At the DFT-LDA level, the (11-20) surface of YBa2S3 (P-3m1) (12.5 Å thick film) (remark: doubtful: it includes the strain energy of another functional's geometry) shows a specific surface energy of 0.94 J/m².
According to DFT-LDA, a slab model of the (110) surface of AlMn2Mo (~8 Å thick, outermost Al replaced by In) has a work function Φ of 4.58 eV.
According to optB88-vdW, an atomically thin sheet of SnLu2Cl2 (P-3m1) (2-layer-thick film) has a work function Φ of 3.56 eV.
According to HSE06 hybrid DFT, a neutral H interstitial in Cd5ZnTe6 (Pm) (24-atom cell, from the pure elements) (remark: doubtful: it includes the strain energy of another functional's geometry) has a formation energy of 2.06 eV.
According to HSE06 hybrid DFT, the (110) surface of Na2LiCoH6 (Fm-3m) (7.4 Å film) has a height difference between the highest and lowest nuclei in the film of 7.143 angstrom and a separation of the closest pair of atoms of 1.506 angstrom.
At the r2SCAN meta-GGA level, PtNb2Ti (P42/mmc) shows a density of states within about 0.4 eV of the Fermi energy of 0.807 states/eV per atom.
At the PBEsol+D3 level, a sheet of Sn3S4Se2 shows a conduction band minimum below the vacuum level of 5.26 eV.
According to DFT (PBEsol), IrMg2Si2 (P4/mbm) has an a-axis lattice constant of 6.201 angstrom and a cell length c of 4.158 angstrom.